According to r²SCAN, NASICON Na$_4$Zr$_2$Si$_3$O$_{12}$ has a net magnetization of 0.00 μB/atom. According to r²SCAN+rVV10, Cd$_2$Sb$_2$AsI (C2/c, monoclinic) has a mass per unit volume of 6.08 g cm⁻³, a signed distance to the hull of all other phases (positive above) of 9 meV atom⁻¹ and an energy of cohesion of 2.37 eV/atom. According to HSE, Mg$_2$P$_7$Br (P$\bar{3}$1m, trigonal) has a computed minimum direct band gap of 3.13 eV. At the r²SCAN level, In6S7 (P21/m) shows a bulk modulus B$_0$ of 44 GPa. At the r²SCAN level, the (101) surface of Na5Ta12N20 (C2/m) shows a surface energy γ of 1.05 J/m^2. At the derived from a search for surface states (r²SCAN+rVV10) level, ZnBe3Se4 (C2) (remark: may differ on a face or cut of like energy) shows a surface-to-bulk band gap ratio (semilocal DFT) of 92 %. According to r²SCAN, hcp Re (nonmagnetic calculation) has an E$_f$ of 0.00 eV/atom. According to r²SCAN+rVV10, the (001) surface of Sr2PdO3 (Immm) has a surface energy γ of 0.89 J/m^2.